{"formula": "indium(I) selenide", "sg": "Cmcm, no. 63", "xc": "optB86b-vdW", "electronic DOS in a window of about ±0.2 eV centered on the Fermi energy [states/eV per atom]": 0.261}
{"formula": "MoNb4N5", "sg": "P-6m2", "xc": "mBEEF", "electronic DOS in a window of about ±0.2 eV centered on the Fermi energy [states/eV per atom]": 0.203}
{"formula": "Sn3C6Si", "sg": "R3m", "xc": "DFT (r2SCAN)", "electronic DOS in a window of about ±0.2 eV centered on the Fermi energy [states/eV per atom]": 0.077}
{"formula": "yttrium zirconium scandium phosphide (Y2ZrScP2)", "sg": "Immm, no. 71", "case": "+0.8% isotropic strain within the (001) plane", "xc": "WC", "electronic DOS in a window of about ±0.2 eV centered on the Fermi energy [states/eV per atom]": 1.143, "strain energy [meV atom⁻¹]": 1.951, "average in-plane stress (tensile positive) [GPa]": 1.487}
{"formula": "V4GeSn3", "sg": "P-43m, no. 215", "xc": "hybrid DFT (HSE06)", "remark": "not the ground state", "electronic DOS in a window of about ±0.2 eV centered on the Fermi energy [states/eV per atom]": 0.875, "electron spin polarization in an energy window around EF [%]": -50.30, "highest spin magnetic moment among all atomic sites [μ_B]": 2.639}
{"formula": "V3Mo5 intermetallic", "sg": "P4/mmm, no. 123", "case": "external pressure of 12 GPa", "xc": "optB88-vdW", "remark": "doubtful: the average over energy may be far from the value at the Fermi level itself, and can even change the other way", "electronic DOS in a window of about ±0.2 eV centered on the Fermi energy [states/eV per atom]": 0.549}
{"formula": "CuAl4", "sg": "R-3m", "xc": "hybrid DFT (HSE06)", "electronic DOS in a window of about ±0.2 eV centered on the Fermi energy [states/eV per atom]": 0.302}
{"formula": "VFeBi intermetallic", "sg": "P6_3/mmc, no. 194", "xc": "DFT (r2SCAN)", "electronic DOS in a window of about ±0.2 eV centered on the Fermi energy [states/eV per atom]": 1.445}
{"formula": "MgIr2Sn2 intermetallic", "sg": "P-3m1, no. 164", "case": "-0.75% isotropic strain within the (11-20) plane", "xc": "HISS+SOC", "electronic DOS in a window of about ±0.2 eV centered on the Fermi energy [states/eV per atom]": 0.323, "strain energy [meV atom⁻¹]": 1.941, "average in-plane stress (tensile positive) [GPa]": -2.295}
{"formula": "FeRhCu4 intermetallic", "sg": "Amm2, no. 38", "xc": "DFT (r2SCAN)", "electronic DOS in a window of about ±0.2 eV centered on the Fermi energy [states/eV per atom]": 0.621, "electron spin polarization in an energy window around EF [%]": -41.73, "highest spin magnetic moment among all atomic sites [μ_B]": 3.198}
{"formula": "BaPtZnIn intermetallic", "sg": "R3m, no. 160", "case": "-0.75% [0001] uniaxial strain", "xc": "r2SCAN+SOC", "electronic DOS in a window of about ±0.2 eV centered on the Fermi energy [states/eV per atom]": 0.435, "avg. Fermi velocity vF [10⁵ m/s]": 5.054, "strain energy [meV atom⁻¹]": 0.309, "tension-positive uniaxial stress [GPa]": -0.445}
{"formula": "V5Ag intermetallic", "sg": "Cmmm, no. 65", "xc": "DFT (LDA)", "electronic DOS in a window of about ±0.2 eV centered on the Fermi energy [states/eV per atom]": 0.964}